## HfZrO4 (Pc, monoclinic), Cr_Hf center, polar orthorhombic phase, Hf and Zr in alternate (001) planes, charge -1, spin 3/2, about C1 symmetry, nucleus: Cr with 6 O at 1.94 to 2.21 Å, part of the defect and with the most spin
PBEsol on HSE06 geometries results
remark: not checked against measurements
⁵³Cr quadrupole coupling constant: -6.20 MHz